Simulation summary

* monoclinic Sr2SnTe2S2 (space group P2_1/m, No. 11): r²SCAN+rVV10 (remark: has imaginary modes; without LO-TO splitting) top optical phonon 355 cm⁻¹
* orthorhombic MnSb2S4: DFT (r2SCAN) (remark: without LO-TO splitting) top optical phonon 350 cm⁻¹
* monoclinic RbV5S8 (space group Cm, No. 8): r²SCAN+U (remark: without LO-TO splitting) top optical phonon 395 cm⁻¹
* SrAg2S2 (space group I41/amd): DFT (r2SCAN) (remark: without LO-TO splitting) top optical phonon 339 cm⁻¹
* monoclinic La2MgMoO6 (space group P2_1/c, No. 14): r²SCAN+U (remark: without LO-TO splitting) top optical phonon 698 cm⁻¹
* orthorhombic CaNiGa2 (space group Cmcm, No. 63): DFT (r2SCAN) (remark: without LO-TO splitting) top optical phonon 231 cm⁻¹
* tetragonal EuOs2P2 (space group I4/mmm, No. 139): DFT (r2SCAN) (remark: without LO-TO splitting) top optical phonon 410 cm⁻¹
* Sr2CuInO3S (space group P4/nmm): DFT (r2SCAN) (remark: has imaginary modes; without LO-TO splitting) top optical phonon 656 cm⁻¹